Computed values

the gas-phase dissociation MnCp(CO)2(OH2)⁻ (in loosely held pieces) → Mn(CO)2(OH2) + Cp⁻; ωB97M-V//ωB97X-D3(BJ) (remark: not checked against measurements; the double hybrid and the other functionals disagree; spin-contaminated); dissociation energy D_0: 3.10 eV
gas-phase dissociation Co(vtms)(CO)(NO)⁻ → Co(vtms)(CO) + NO⁻, vtms: vinyltrimethylsilane; ωB97M-V//ωB97X-D3(BJ) (remark: not checked against measurements; the double hybrid and the other functionals disagree; spin-contaminated); dissociation energy D_0: 2.62 eV